Simulation summary

Task: estimate the LDA result for RbPt₄Tl (space group Cmmm).
Answer: crystal density 13.16 g/cm³ and total density of states (TDOS) at EF 0.67 per eV per atom

Task: estimate the r2SCAN result for Cs₂KCuO₂ (space group P4₂/mnm).
Answer: crystal density 4.28 g/cm³, energy relative to competing phases 34 meV per atom and cohesive energy Ec 3.09 eV per atom

Q: What does r2SCAN give for Hf₂ZrO₃ (space group P6̄2m) (no spin)?
A: The crystal density is 10.95 g/cm³, the cohesive energy Ec is 7.30 eV per atom and the total density of states (TDOS) at EF is 0.01 per eV per atom.

Q: What does r2SCAN give for RbLiP₂O₆ (space group C2)?
A: The crystal density is 2.86 g/cm³, the energy relative to competing phases is 30 meV per atom and the cohesive energy Ec is 5.02 eV per atom.

Task: estimate the r2SCAN result for Cs₂AlHF₄ (space group P4/mmm).
Answer: crystal density 3.71 g/cm³, energy relative to competing phases 34 meV per atom and cohesive energy Ec 4.20 eV per atom

Task: estimate the r2SCAN+rVV10 result for RbAuTe (space group Pmma).
Answer: crystal density 6.41 g/cm³, energy relative to competing phases -52 meV per atom and cohesive energy Ec 3.12 eV per atom

Q: What does r2SCAN give for Ba3Bi2TeO9 (space group P-3c1)?
A: The crystal density is 7.39 g/cm³, the energy relative to competing phases is -4 meV per atom and the cohesive energy Ec is 4.67 eV per atom.

Q: What does r2SCAN give for Li2GeAs2 (space group C2/c)?
A: The crystal density is 3.75 g/cm³ and the cohesive energy Ec is 2.99 eV per atom.

Task: estimate the r2SCAN result for HfOsB (space group Pmma).
Answer: crystal density 16.08 g/cm³, energy relative to competing phases 24 meV per atom, cohesive energy Ec 7.66 eV per atom and total density of states (TDOS) at EF 0.19 per eV per atom

Task: estimate the r2SCAN+D4 result for Lu(OH)Cl2 (space group C2/m).
Answer: crystal density 4.06 g/cm³ and energy relative to competing phases 49 meV per atom

Task: estimate the r2SCAN result for Zr₂Mn₃Fe (space group C2).
Answer: crystal density 7.02 g/cm³, energy relative to competing phases 74 meV per atom, cohesive energy Ec 4.39 eV per atom and total density of states (TDOS) at EF 0.98 per eV per atom

Q: What does r2SCAN give for TiTc₂Si (space group Fm3̄m)?
A: The crystal density is 8.22 g/cm³, the cohesive energy Ec is 6.06 eV per atom and the total density of states (TDOS) at EF is 0.95 per eV per atom.

Q: What does PBE give for K₃LiSiS₄ (space group C2)?
A: The crystal density is 1.94 g/cm³, the energy relative to competing phases is -30 meV per atom and the cohesive energy Ec is 3.54 eV per atom.

Q: What does r2SCAN give for Zn₂SiS₄ (space group Pmc2₁)?
A: The crystal density is 3.29 g/cm³, the energy relative to competing phases is 9 meV per atom and the cohesive energy Ec is 3.65 eV per atom.

Task: estimate the r2SCAN result for TiAl2 (space group I41/amd) (no spin).
Answer: crystal density 3.59 g/cm³, cohesive energy Ec 4.43 eV per atom and total density of states (TDOS) at EF 0.327 per eV per atom
Experimentally, TiAl2 (I41/amd) has a density of 3.512 g/cm³ (X-ray density).

Q: What does r2SCAN+rVV10 give for SrCdSb₂ (space group Pnma)?
A: The crystal density is 6.24 g/cm³, the energy relative to competing phases is 2 meV per atom, the cohesive energy Ec is 2.92 eV per atom and the total density of states (TDOS) at EF is 0.07 per eV per atom.